Simulation summary

Q: What does r²SCAN+rVV10 give for cubic La3OZr in Pm-3m?
A: The elastic stiffness C11 is 99.7 GPa, the elastic stiffness C12 is 49.2 GPa and the elastic stiffness C44 is 34.5 GPa.

Task: estimate the r²SCAN shifted to the HSE06 gap result for triclinic Ag2F8KZr in P-1.
Answer: refractive index n for 589 nm light polarised at 16° to the c axis 0.91, refractive index at 589 nm for light polarized at 22° to a 1.52 and index of refraction at 30° to the b-axis for a wavelength of 589 nm 1.64

Q: What does r²SCAN+rVV10 give for monoclinic BaBi2PdRh in P21/m?
A: The ε_2^inter(3 eV) is 7.2 and the ε_2^inter(5 eV) is 7.5.

Q: What does DFT (r2SCAN) give for BaRuSbO6 in P312?
A: The spacing between the uppermost valence band and the next one of like spin is 0.07 eV.

Task: estimate the DFT (r2SCAN) result for rhombohedral NPdTi2 in R3m.
Answer: Ti 3d orbital occupancy per atom 2.7, Ti 3d-band center vs. E_F (occupied states) -2.56 eV, Pd 4d orbital occupancy per atom 9.2, Pd 4d-band center vs. E_F (occupied states) -3.39 eV, N 2p orbital occupancy per atom 4.1 and N 2p-band center vs. E_F (occupied states) -5.64 eV

Task: estimate the r²SCAN+rVV10 result for CsNaTl2Cl4 in Imma.
Answer: Na–Cl nearest-neighbor distance 2.89 Å, Tl–Cl nearest-neighbor distance 3.11 Å and Cs–Cl nearest-neighbor distance 3.28 Å

Q: What does r²SCAN+rVV10 give for rhombohedral H3IS in R3m?
A: The m_n* parallel to the (001) plane is 0.60 m₀ and the electron effective mass along the c axis is 1.1 m₀.

Task: estimate the DFT (r2SCAN) result for tetragonal BaLaO4Rh in I4mm.
Answer: Rh–O nearest-neighbor distance 2.02 Å, La–O nearest-neighbor distance 2.38 Å and Ba–O nearest-neighbor distance 2.54 Å